Q: What does transition-state theory on rev-vdW-DF2//r2SCAN+rVV10 give for tetrakis(tert-butoxo)hafnium adsorbed on a full inhibitor layer of butylphosphonic acid (bound by BuPO3H2 → PC4H10O3* + ½ H2; 5.7 per nm²) on Ru(0001) (clean surface) (cell footprint 1.57 nm²) (remark: not checked against measurements; the reference layer relaxed to a lower form; with estimated vibrations)?
A: The log10 of the molecular desorption rate constant in s⁻¹ at 150 °C is 12.9.

Q: What does transition-state theory on HSE06-D3(BJ)//r2SCAN+rVV10 give for bis(ethylcyclopentadienyl)ruthenium adsorbed on a full inhibitor layer of (dimethylamino)trimethylsilane (bound by SiMe3(NMe2) + H* → SiC3H9* + C2H7N; 2.0 per nm²) on β-Si3N4(0001) with 6.0 OH and 6.0 NH per nm² (1.50 nm² cell) (remark: not checked against measurements; the slab has a lower form; with estimated vibrations)?
A: The log10 of the molecular desorption rate constant in s⁻¹ at 150 °C is 11.3 and the log10 of the molecular desorption rate constant in s⁻¹ at 250 °C is 12.6.

Task: estimate the transition-state theory on r2SCAN+rVV10 result for bis(ethylcyclopentadienyl)ruthenium adsorbed on a full inhibitor layer of butylphosphonic acid (bound by BuPO3H2 + H* → PC4H10O3* + H2; 5.1 per nm²) on Si(100)-(2×1), with one H on each dimer atom (1.18 nm² cell) (remark: not checked against measurements; with estimated vibrations).
Answer: log10 of the molecular desorption rate constant in s⁻¹ at 150 °C 12.2

Q: What does transition-state theory on r2SCAN+rVV10 give for bis(cyclopentadienyl)dihydridomolybdenum adsorbed on a full inhibitor layer of butanethiol (bound by BuSH → C4H9S* + ½ H2; 5.6 per nm²), less one molecule per cell, on clean TiN(100) surface (cell footprint 1.78 nm²) (remark: not checked against measurements; the reference layer relaxed to a lower form; with estimated vibrations)?
A: The log10 of the molecular desorption rate constant in s⁻¹ at 150 °C is 12.3.

Q: What does transition-state theory on rev-vdW-DF2//r2SCAN+rVV10 give for tricarbonyl(trimethylenemethane)ruthenium adsorbed on a full inhibitor layer of CF3COOH (bound by CF3COOH + OH* → C2O2F3* + H2O; 3.4 per nm²), less one molecule per cell, on amorphous SiO2 surface with an OH density of 4.1 nm⁻² (cell footprint 1.45 nm²) (remark: not checked against measurements; one patch of a glass that a learned potential made; the slab has a lower form; with estimated vibrations)?
A: The log10 of the molecular desorption rate constant in s⁻¹ at 150 °C is 12.5.

Task: estimate the transition-state theory on r2SCAN+rVV10 result for Mo(CO)6 adsorbed on a full inhibitor layer of methanesulfonic acid (bound by MeSO3H → CH3SO3* + ½ H2; 6.1 per nm²), less one molecule per cell, on bare W(110) (1.48 nm² cell) (remark: not checked against measurements; the reference layer relaxed to a lower form; with estimated vibrations).
Answer: log10 of the molecular desorption rate constant in s⁻¹ at 150 °C 12.9

Task: estimate the transition-state theory on optB88-vdW//r2SCAN+rVV10 result for tetrakis(dimethylamido)hafnium adsorbed on a full inhibitor layer of ethanol (bound by EtOH → C2H5O* + ½ H2; 4.7 per nm²), less one molecule per cell, on Cu(111) (clean surface) (cell footprint 1.48 nm²) (remark: not checked against measurements; the inhibitors move aside, over an unknown barrier; with estimated vibrations).
Answer: log10 of the molecular desorption rate constant in s⁻¹ at 150 °C 11.7